With r²SCAN, we obtain for K3YSc2S6 (C2/m, No. 12) a volume of 24.0 Å³ per atom. With r²SCAN, we obtain for Ti3FeN (Cmcm, No. 63) a states at the Fermi level per eV per atom of its element (Ti 3d) of 0.51, a states at the Fermi level per eV per atom of its element (Fe 3d) of 0.44 and a states at the Fermi level per eV per atom of its element (N 2p) of 0.032. With r²SCAN, we obtain for Y3PdAl3 (C2/m, No. 12) a states at the Fermi level per eV per atom of its element (Y 4d) of 0.90, a states at the Fermi level per eV per atom of its element (Pd 4d) of 0.23 and a states at the Fermi level per eV per atom of its element (Al 3p) of 0.46. With r²SCAN, we obtain for Pd5In (P-62m, No. 189) a resistivity times mean free path along worst axis of 15.8 ×10⁻¹⁶ Ω m². With r²SCAN, we obtain for KTaSiO5 (C2/c, No. 15) a calculated least direct gap with spin-orbit coupling of 4.03 eV. With r²SCAN, we obtain for Mg4GaSn4 (I4/mmm, No. 139) a quadrupole coupling size (Ga) of 5.78 MHz, a highest NQR line (Ga) of 2.89 MHz, a field gradient Vzz (Sn) of 7.02 ×10²¹ V/m² and a field gradient's asymmetry (Sn) of 0.59. With r²SCAN, we obtain for Li2CaGeO4 (I-42m, No. 121) a bulk modulus of 93 GPa. Calculations on CaMg5Sn6 (C2/m, No. 12) with r²SCAN yield a nearest neighbours (Mg–Sn) of 2.93 Å and a nearest neighbours (Ca–Sn) of 3.21 Å. Calculations on C8H18BBr2NO2 (P-1, No. 2) with r²SCAN+rVV10 yield an energy above hull of 169 meV/atom, a cohesive energy of 4.20 eV/atom and a density of 1.79 g/cm³. Calculations on Bi2MnIrO8 (Cmmm, No. 65) with r²SCAN+U yield a sizes of spin moments (with spin-orbit coupling, Mn) of 3.53 μB and a sizes of spin moments (with spin-orbit coupling, Ir) of 0.50 μB. With r²SCAN+U, we obtain for Cs2Zn3NpF12 (R-3m, No. 166) a sizes of spin moments (with spin-orbit coupling, Np) of 2.46 μB and a net spin moment (with spin-orbit coupling) of 2.87 μB per formula unit. Calculations on La2Cu3Zn2 (C2/m) with r²SCAN yield an absorption of a small sphere in water (400 to 700 nm) of 24 μm²/μm³ and an absorption of a small sphere in water (700 to 1350 nm) of 4.7 μm²/μm³.